Computed values

At the HSE06@PBE level, K3SeO4F in I4/mcm shows a computed band gap of 6.1 eV.
At the LDA (VWN) level, cubic Cr7Ge in Pm-3, #200 (+2% equibiaxial strain in (111)) shows a density of states within about 0.2 eV of the Fermi level of 0.974 states/eV per atom.
At the PET-OMat-S (machine-learned potential) level, rhombohedral Al7N2P2Sb3 in R3m, #160 shows an elastic constant C11 of -138.6 GPa, an elastic constant C12 of 258.4 GPa, an elastic constant C13 of 54.98 GPa, an elastic constant C33 of 150.8 GPa and an elastic constant C44 of 8.82 GPa.
At the HSE06 level, orthorhombic V2WSi6 in C222, #21 (+2% axial strain in the [001] direction) shows a volume of 13 Å³/atom.
According to HSE06, tetragonal Pb3CdSe4 in P4/mmm, #123 (atomic ordering with P4mm symmetry) has a computed band gap of 0.4 eV.
At the GW (G0W0@r2SCAN) level, trigonal MoCl6 in P-31m, #162 (at a pressure of 1 GPa) shows a computed smallest direct gap of 2.362 eV.
At the PET-OMat-S (machine-learned potential) level, tetragonal Au7Pt in I4/mmm, #139 shows a formation energy of 0.0 eV/atom.
According to HSE06, Sc3Cu3SeS5 in P31m has a lattice constant a of 6.545 Å, a lattice constant c of 6.114 Å, a density of 4.135 g/cm³ and a mean distance to the nearest neighbour of 2.367 Å.
At the SCAN level, corundum-type V2O3 (remark: doubtful: it includes the strain energy of another functional's geometry) shows a formation energy of -2.7 eV/atom. Experimentally, V2O3 (R-3c) has a formation enthalpy of -1219 kJ/mol (298 K).
At the rVV10 level, NiSbSe4 in C2/m (at 2 GPa) shows a volume of 22 Å³/atom.
At the HSE06 level, tetragonal Ca2AgCuS2F2 in P-4m2, #115 shows an onset of strong absorption (10 per μm) of 4.255 eV, a reflectance at 589 nm of 15.19 %, a refractive index at 589 nm of 2.277, an extinction coefficient at 589 nm of 0.000, a refractive index at 193 nm of 2.385 and an extinction coefficient at 193 nm of 1.144.
At the HSE06 level, orthorhombic YbRuSe3 in Pnma, #62 (remark: doubtful: the cells may be in different spin or electronic states, so their differences needn't come from the stated change) shows a density of states within about 0.4 eV of the Fermi level of 0.788 states/eV per atom.